Simulation summary

unmodified (001) face of monoclinic-phase WO3, etch step *W + *OH + HBr(g) → *W-Br + H2O(g) (HBr turning OH into H2O; once the site has reacted with 1 HBr), 1.08 nm² cell; RPBE//r2SCAN+rVV10 (remark: not checked against measurements; a better way to the gas may need less); E_des(product) 0.30 eV
hydroxylated (101) surface of α-cristobalite SiO2, 4.9 OH nm⁻², all single silanols, reaction O-Co(C5H5)* + HCOOH → O-Co(O2CH)* + CpH (co-reactant's ligand exchange; following O-H* + CoCp2 → O-Co(C5H5)* + CpH; the grafted Co is bonded to one O and one OH of the surface), 1.63 nm² cell; RPBE//r2SCAN+rVV10 (remark: not checked against measurements; the reference surface isn't in its lowest form); energy required to desorb the gaseous product -0.16 eV